Calculated properties

ordered Sc0.125Al0.875N (Cm, monoclinic), Bi on the Al site, ordered compound, not a random alloy, Wyckoff site 2a, 4 × N at d_avg = 1.91 Å by hybrid DFT (HSE06) => minimum Bi–N interatomic distance in charge state +2 2.06 Å, distance of the Bi atom from the lattice site, charge +2 0.03 Å, minimum Bi–N interatomic distance in charge state +1 2.14 Å, distance of the Bi atom from the lattice site, charge +1 0.05 Å, minimum Bi–N interatomic distance in charge state 0 2.19 Å, distance of the Bi atom from the lattice site, charge 0 0.04 Å